Simulation summary

Ti3FeCoZn (space group No. 139) | r2SCAN (remark: doubtful: the cell and its end members may not have kept one structure) | ΔE_mix vs. P4/mmm Ti3Fe2Zn and P4/mmm Ti3Co2Zn -67.69 meV per atom